Computed values

Formula & Space group & Functional & Result \\
\hline
LiCu2Sn & P63/mmc & r²SCAN & bulk modulus K 86 GPa \\
ordered Rb$_{0.5}$K$_{0.5}$YbP & P4mm & r2SCAN+rVV10 & calculated band gap 0.1 eV \\
Ca-Zn-Al compound Ca$_5$Zn$_4$Al & P4/mmm & r²SCAN & formation energy per atom -0.2 eV/atom \\
LiCr$_2$P$_3$O$_{10}$ & P2$_1$/m & r2SCAN+U & modulus of the chromium nuclear quadrupole coupling e²Qq/h 20.4 MHz; highest pure quadrupole resonance frequency of chromium 10.3 MHz \\
Sc2Ni2Rh4C & I4/mmm & r²SCAN & spontaneous magnetization 0.13 T; degree of spin polarisation at the Fermi energy -57 % \\
VP$_4$O$_{12}$ & C2/m & HSE06 & calculated band gap 3.0 eV \\
uranium nickel silicide (U$_3$Ni$_4$Si$_4$) & Immm & r²SCAN & formation energy per atom -0.6 eV/atom \\
FeC$_2$O$_4$·2H$_2$O & C2/c & r2SCAN+U+rVV10 & C$_{44}$ 11.3 GPa; C$_{55}$ 10.9 GPa; C$_{66}$ 6.9 GPa; C$_{15}$ 1.1 GPa; C$_{25}$ 0.6 GPa; C$_{35}$ 5.0 GPa \\